First-principles data

- low-density amorphous structure of InGaZnO4 at 4.75 grams per cubic centimetre, O atom (bonded to 2 In and 1 Ga; 3.77 Å from the defect) at an O vacancy holding one H (charge -1; as H on metal; the missing O was bonded to 2 In and 1 Zn; nearest metals Zn at 1.8 Å, In at 2.3 Å, In at 2.3 Å, Ga at 3.2 Å and Ga at 3.7 Å): DFT (r2SCAN) (remark: such values missed their lab check; a learned potential made the glass; metals trap two of the electrons, and in HSE06 such forms are almost never as stable as charge +1) ¹⁷O C_Q 4.78 MHz, EFG asymmetry parameter η 0.66